Calculated properties

- W$_{2}$VSnS$_{8}$ [Imm2, No. 44], biaxial ε$_{∥}$ = -2.25%, (010) plane: HSE06+D3(BJ) (remark: doubtful: the cells may be in different spin or electronic states, so their differences needn't come from the stated change) net magnetic moment 0.12 μB per atom
- Pd$_{5}$CdSb [P4/mmm, No. 123]: r²SCAN volume 17.3 Å³ per atom
- Ni2Pd4Au3In3 [P3m1], on the lattice of Ni2Pd4Cu3In3: vdW-DF-C09 density of states within about 0.4 eV of the Fermi level 0.531 states/eV per atom
- Ba2TaNbO7 [Amm2]: GGA-PBEsol mean electron effective mass 0.80 electron masses
- Al5AgSeS7 [R3m]: GGA-PBEsol calculated smallest direct gap 1.398 eV
- In3GaAs3P [P4/mmm], +2.4% biaxial strain in the (001) plane: GGA-PBEsol volume 21.9 Å³ per atom
- ordered Hf$_{0.125}$Zr$_{0.125}$Ti$_{0.75}$N [Fmmm, No. 69], +1.5% shear deformation between [100] and [010]: GFN1-xTB (tight binding) energy relative to the unstrained cell 0.709 meV/atom, shear stress 1.588 GPa
- Mg$_{5}$HgS$_{4}$Te$_{2}$ [P3m1, No. 156]: r²SCAN formation energy -1.16 eV per atom